First-principles data

| Compound | Case | Method | Remark | Zero-point correction to the solution energy at the most stable site (from triplet S2 gas) [eV] |
|---|---|---|---|---|
| single S atom inserted into amorphous W2N | average over structural realizations | DFT-r2SCAN | not checked against measurements; a site's energy may be too low, if the glass itself settled; a cell of the glass isn't fully settled; a most stable site has a host atom moved to another place, and a lower one may have been missed; the glass itself settled at a site, which makes this unsure; a learned potential made the glass | 0.05 |